2H-VS2 (P63/mmc) by PBE+D3(BJ) -> density of states within about 0.2 eV of the Fermi energy 0.455 states/eV per atom, spin polarisation near the Fermi level -35.13 %, largest single-site spin moment (m<sub>max</sub>) 0.715 Bohr magnetons